First-principles data

Compound & Space group & Functional & Lowest optical-branch frequency at the BZ center (negative for an imaginary mode) [cm⁻¹] \\
\hline
Nb$_3$MoRu$_5$Co$_3$ intermetallic & #25 & MACE-MPA-0 (machine-learned potential) & 39.98 \\